First-principles data

the Sr-Pd-Pt compound Sr2PdPt [P21/m, No. 11] was studied in r²SCAN, where its avg. Im ε_inter for λ from 800 to 2500 nm equals 24. BaMgAlSi2 [I-4m2] was studied in r²SCAN, where its average Bader volume of Ba equals 26.1 Å³, its average Bader volume of Mg equals 6.6 Å³, its average Bader volume of Al equals 13.6 Å³ and its average Bader volume of Si equals 33.3 Å³. Within r²SCAN, 2H-copper scandium oxide is found to have an E_g (r2SCAN, no SOC) of 2.57 eV. In experiments on CuScO2 (phase not stated), the band gap is 3.5 eV. Within r²SCAN+rVV10, C16H9BCl4F2N2O [P-1] is found to have a size of the O NMR quadrupolar coupling C_Q of 10.4 MHz and a frequency of the uppermost O NQR line of 2.94 MHz. Within r²SCAN, the Sr-Rh-Ga compound SrRhGa4 [Pmma, No. 51] is found to have an elastic tensor component C11 of 118 GPa, an elastic tensor component C12 of 64.5 GPa, an elastic tensor component C13 of 36.9 GPa, an elastic tensor component C22 of 123 GPa, an elastic tensor component C23 of 43.4 GPa and an elastic tensor component C33 of 91.1 GPa. Within r²SCAN+rVV10, LaAlBr [R-3m] is found to have a formation energy per atom of -1.32 eV per atom. CsCe2AgSe4 (cesium cerium silver selenide) [Cmcm, No. 63] was studied in r²SCAN+rVV10, where its average Bader volume of Cs equals 35.8 Å³, its average Bader volume of Ag equals 21.3 Å³, its average Bader volume of Ce equals 21.8 Å³ and its average Bader volume of Se equals 35.8 Å³. C23H28N2O5 [C2, No. 5] was studied in r²SCAN+rVV10, where its elastic tensor component C44 equals 7.2 GPa, its elastic tensor component C55 equals 8.4 GPa, its elastic tensor component C66 equals 3.1 GPa, its elastic tensor component C15 equals -7.1 GPa, its elastic tensor component C25 equals 2.3 GPa and its elastic tensor component C35 equals 1.0 GPa. Within r²SCAN, the Co-Ni-Ir compound Co4NiIr3 [C2/m, No. 12] is found to have an elastic tensor component C46 of -10.7 GPa. Within r²SCAN+U, delafossite copper(I) ferrite is found to have a mean Fe spin magnetic moment including the spin polarization it induces of 5 μB. C26H24CdF2N8O10 [P-1] was studied in r²SCAN+rVV10, where its V/N equals 9.5 A^3/atom. NdOsO4 (neodymium osmium oxide) [Pna21, No. 33] was studied in r²SCAN, where its NN Os–O separation equals 1.88 Å and its NN Nd–O separation equals 2.31 Å.